Simulation summary

According to DFT (PBEsol), Y2PtIn (P4/mmm) has a C33 of 87.25 GPa, a C44 of 42.10 GPa, an unscreened plasma energy averaged over polarisation directions of 4.182 eV, an in-plane Drude plasma frequency of 4.378 eV, a c-axis unscreened plasma energy of 3.758 eV and an orientation-averaged ρλ product of 14.62 10⁻¹⁶ Ω m². At the DFT (PBEsol) level, Au3B2Y (P6/mmm) shows a C33 of 241.5 GPa, a C44 of 70.82 GPa, an unscreened plasma energy averaged over polarisation directions of 5.670 eV, an in-plane Drude plasma frequency of 5.055 eV, a c-axis unscreened plasma energy of 6.732 eV and an orientation-averaged ρλ product of 9.727 10⁻¹⁶ Ω m². At the DFT (PBEsol) level, SrNi2Ga3 (P6/mmm) shows a C33 of 166.0 GPa, a C44 of 58.68 GPa, an unscreened plasma energy averaged over polarisation directions of 5.321 eV, an in-plane Drude plasma frequency of 4.935 eV, a c-axis unscreened plasma energy of 6.019 eV and an orientation-averaged ρλ product of 9.460 10⁻¹⁶ Ω m². At the DFT (PBEsol) level, Br2CaClSbSr2 (P4/mmm) shows a C33 of 82.16 GPa, a C44 of 12.43 GPa, a max. Γ phonon freq. (computed cell) of 195.5 1/cm, a polycrystalline Poisson's ratio ν (Hill average) of 0.243, a speed of sound (longitudinal, polycrystalline) of 3.873 km/s and a S-wave velocity of the polycrystalline material of 2.257 km/s. According to DFT (PBEsol), Ga2PdY3 (P4/mmm) has a C33 of 102.6 GPa, a C44 of 43.02 GPa, a polycrystalline Poisson's ratio ν (Hill average) of 0.307, a speed of sound (longitudinal, polycrystalline) of 4.384 km/s, a S-wave velocity of the polycrystalline material of 2.314 km/s and a Debye temperature from elastic constants of 276.7 K. At the DFT (PBEsol) level, Al5GaP5Sb (P3m1) shows a C33 of 154.4 GPa, a C44 of 35.93 GPa, a polycrystalline Poisson's ratio ν (Hill average) of 0.282, a Vickers hardness (empirical model) of 5.965 GPa, a speed of sound (longitudinal, polycrystalline) of 6.503 km/s and a S-wave velocity of the polycrystalline material of 3.584 km/s. At the DFT (PBEsol) level, GaKMg2O4 (I-42m) shows a C33 of 75.31 GPa, a C44 of 50.26 GPa, a polycrystalline Poisson's ratio ν (Hill average) of 0.321, a speed of sound (longitudinal, polycrystalline) of 6.266 km/s, a S-wave velocity of the polycrystalline material of 3.218 km/s and a Debye temperature from elastic constants of 455.8 K. According to LC-ωPBE, ordered Cd0.8Zn0.2Te (I-4m2) has a C33 of 69.03 GPa, a C44 of 25.82 GPa, a polycrystalline Poisson's ratio ν (Hill average) of 0.334, a speed of sound (longitudinal, polycrystalline) of 3.592 km/s, a S-wave velocity of the polycrystalline material of 1.792 km/s and a Debye temperature from elastic constants of 188.1 K. According to DFT (PBEsol), ordered WNbSi3.5Ge0.5 (I4mm) has a C33 of 465.0 GPa, a C44 of 202.7 GPa, a polycrystalline Poisson's ratio ν (Hill average) of 0.173, a speed of sound (longitudinal, polycrystalline) of 7.275 km/s, a S-wave velocity of the polycrystalline material of 4.573 km/s and a Debye temperature from elastic constants of 621.1 K. At the DFT (PBEsol) level, N6NbTi2W3 (R3) shows a C33 of 844.3 GPa, a C44 of 286.3 GPa, a polycrystalline Poisson's ratio ν (Hill average) of 0.237, a speed of sound (longitudinal, polycrystalline) of 7.560 km/s, a S-wave velocity of the polycrystalline material of 4.439 km/s and a Debye temperature from elastic constants of 683.7 K. According to DFT-LDA, wurtzite SeZn (P63mc) has a C33 of 135.9 GPa, a C44 of 24.98 GPa, a polycrystalline Poisson's ratio ν (Hill average) of 0.315, a speed of sound (longitudinal, polycrystalline) of 4.494 km/s, a S-wave velocity of the polycrystalline material of 2.336 km/s and a Debye temperature from elastic constants of 278.9 K. Experimentally, SeZn (F-43m) has a longitudinal speed of sound of 4.37 km/s and a transverse speed of sound of 2.46 km/s. Experimentally, SeZn (cubic, F-43m) has a Debye temperature of 273 K (300 K). Experimentally, SeZn (zinc blende, F-43m) has a Poisson's ratio of 0.28. According to DFT (PBEsol), Yb2ScInO (P4/mmm) has a C33 of 135.8 GPa, a C44 of 68.35 GPa, a polycrystalline Poisson's ratio ν (Hill average) of 0.217, a speed of sound (longitudinal, polycrystalline) of 4.199 km/s, a S-wave velocity of the polycrystalline material of 2.526 km/s and a Debye temperature from elastic constants of 308.5 K. At the HSE06 hybrid DFT level, Al2In3Ti3 (P-62m) shows a C33 of 183.1 GPa, a C44 of 97.97 GPa, a polycrystalline Poisson's ratio ν (Hill average) of 0.231, a speed of sound (longitudinal, polycrystalline) of 5.607 km/s, a S-wave velocity of the polycrystalline material of 3.317 km/s and a Debye temperature from elastic constants of 414.6 K. At the DFT (PBEsol) level, ordered Mg0.5Cd0.25Zn0.25S (P-4m2) shows a C33 of 79.74 GPa, a C44 of 28.55 GPa, a polycrystalline Poisson's ratio ν (Hill average) of 0.354, a speed of sound (longitudinal, polycrystalline) of 5.218 km/s, a S-wave velocity of the polycrystalline material of 2.482 km/s and a Debye temperature from elastic constants of 295.8 K. At the DFT (PBEsol) level, Ga2InLaPd (I-4m2) shows a C33 of 147.6 GPa, a C44 of 51.98 GPa, a polycrystalline Poisson's ratio ν (Hill average) of 0.299, a speed of sound (longitudinal, polycrystalline) of 4.289 km/s, a S-wave velocity of the polycrystalline material of 2.295 km/s and a Debye temperature from elastic constants of 279.1 K. According to HSE06 hybrid DFT, ZnNiP (P4/nmm) has a C33 of 282.1 GPa, a C44 of 65.58 GPa, a polycrystalline Poisson's ratio ν (Hill average) of 0.306, a speed of sound (longitudinal, polycrystalline) of 5.793 km/s, a S-wave velocity of the polycrystalline material of 3.064 km/s and a Debye temperature from elastic constants of 432.9 K. At the DFT (PBEsol) level, BaLiSb2Tl (I-4m2) shows a C33 of 67.67 GPa, a C44 of 5.39 GPa, a polycrystalline Poisson's ratio ν (Hill average) of 0.365, a speed of sound (longitudinal, polycrystalline) of 2.733 km/s, a S-wave velocity of the polycrystalline material of 1.260 km/s and a Debye temperature from elastic constants of 136.1 K. According to DFT (PBEsol), Cr2Ti3 (R-3m) has a C33 of 261.9 GPa, a C44 of 67.77 GPa, a polycrystalline Poisson's ratio ν (Hill average) of 0.321, a speed of sound (longitudinal, polycrystalline) of 6.507 km/s, a S-wave velocity of the polycrystalline material of 3.338 km/s and a Debye temperature from elastic constants of 460.5 K. According to DFT (PBEsol), AsBr5Rb2 (I4mm) has a C33 of 17.02 GPa, a C44 of 7.82 GPa, a max. Γ phonon freq. (computed cell) of 275.6 1/cm, a polycrystalline Poisson's ratio ν (Hill average) of 0.264, a speed of sound (longitudinal, polycrystalline) of 2.288 km/s and a S-wave velocity of the polycrystalline material of 1.296 km/s. At the DFT (PBEsol) level, InLiTiZr (P4mm) shows a C33 of 114.1 GPa, a C44 of 61.98 GPa, an unscreened plasma energy averaged over polarisation directions of 2.019 eV, an in-plane Drude plasma frequency of 2.017 eV, a c-axis unscreened plasma energy of 2.021 eV and an orientation-averaged ρλ product of 38.03 10⁻¹⁶ Ω m². According to HSE06 hybrid DFT, BaPt2Zn2 (I4/mmm) has a C33 of 118.4 GPa, a C44 of 36.62 GPa, a polycrystalline Poisson's ratio ν (Hill average) of 0.353, a speed of sound (longitudinal, polycrystalline) of 3.411 km/s, a S-wave velocity of the polycrystalline material of 1.625 km/s and a Debye temperature from elastic constants of 196.6 K. According to HSE06 hybrid DFT, C3Ge2Mo (P3m1) has a C33 of 445.5 GPa, a C44 of 97.72 GPa, a polycrystalline Poisson's ratio ν (Hill average) of 0.255, a speed of sound (longitudinal, polycrystalline) of 7.644 km/s, a S-wave velocity of the polycrystalline material of 4.382 km/s and a Debye temperature from elastic constants of 630.1 K. At the rVV10 level, Ag2ZrCl6 (R-3) shows a C33 of 34.49 GPa, a C44 of 6.44 GPa, a polycrystalline Poisson's ratio ν (Hill average) of 0.375, a speed of sound (longitudinal, polycrystalline) of 2.889 km/s, a S-wave velocity of the polycrystalline material of 1.290 km/s and a Debye temperature from elastic constants of 148.7 K. According to DFT (PBEsol), In3Ir2Mg3Pd (P-62m) has a C33 of 150.2 GPa, a C44 of 42.00 GPa, a polycrystalline Poisson's ratio ν (Hill average) of 0.329, a speed of sound (longitudinal, polycrystalline) of 4.255 km/s, a S-wave velocity of the polycrystalline material of 2.148 km/s and a Debye temperature from elastic constants of 276.6 K. According to r2SCAN meta-GGA, Al4PSb4Sc (I-4) has a C33 of 83.54 GPa, a C44 of 27.62 GPa, a max. Γ phonon freq. (computed cell) of 384.9 1/cm, a ΔE_mix vs. I-4 ScAl4P5 and I-4 ScAl4Sb5 of 36.28 meV atom⁻¹, a polycrystalline Poisson's ratio ν (Hill average) of 0.328 and a speed of sound (longitudinal, polycrystalline) of 4.725 km/s. According to DFT (PBEsol), C6Ta3TiV2 (P4mm) has a C33 of 730.1 GPa, a C44 of 184.5 GPa, a polycrystalline Poisson's ratio ν (Hill average) of 0.214, a speed of sound (longitudinal, polycrystalline) of 7.716 km/s, a S-wave velocity of the polycrystalline material of 4.655 km/s and a Debye temperature from elastic constants of 708.0 K. At the DFT (PBEsol) level, CN3VW3 (P-6m2) shows a C33 of 911.9 GPa, a C44 of 220.4 GPa, a polycrystalline Poisson's ratio ν (Hill average) of 0.232, a speed of sound (longitudinal, polycrystalline) of 7.240 km/s, a S-wave velocity of the polycrystalline material of 4.278 km/s and a Debye temperature from elastic constants of 661.3 K. According to DFT (PBEsol), AgGa2Zr (P4/mmm) has a C33 of 178.6 GPa, a C44 of 68.52 GPa, a polycrystalline Poisson's ratio ν (Hill average) of 0.290, a speed of sound (longitudinal, polycrystalline) of 4.864 km/s, a S-wave velocity of the polycrystalline material of 2.646 km/s and a Debye temperature from elastic constants of 341.2 K. According to DFT (PBEsol), BaScZn (P4/mmm) has a C33 of 56.40 GPa, a C44 of 21.55 GPa, an unscreened plasma energy averaged over polarisation directions of 3.531 eV, an in-plane Drude plasma frequency of 3.751 eV, a c-axis unscreened plasma energy of 3.045 eV and an orientation-averaged ρλ product of 14.14 10⁻¹⁶ Ω m². At the HSE06 hybrid DFT level, AgInZr (P63/mmc) shows a C33 of 150.4 GPa, a C44 of 47.77 GPa, a polycrystalline Poisson's ratio ν (Hill average) of 0.273, a speed of sound (longitudinal, polycrystalline) of 4.538 km/s, a S-wave velocity of the polycrystalline material of 2.538 km/s and a Debye temperature from elastic constants of 307.1 K. According to HSE06 hybrid DFT, Rh2Sc3Zn (P4/mmm) has a C33 of 156.7 GPa, a C44 of 65.62 GPa, a polycrystalline Poisson's ratio ν (Hill average) of 0.281, a speed of sound (longitudinal, polycrystalline) of 5.463 km/s, a S-wave velocity of the polycrystalline material of 3.015 km/s and a Debye temperature from elastic constants of 387.1 K. At the DFT (PBEsol) level, ordered Ba0.5Ca0.5ZnGe (P-3m1) shows a C33 of 47.08 GPa, a C44 of 38.63 GPa, a polycrystalline Poisson's ratio ν (Hill average) of 0.211, a speed of sound (longitudinal, polycrystalline) of 4.216 km/s, a S-wave velocity of the polycrystalline material of 2.550 km/s and a Debye temperature from elastic constants of 293.0 K.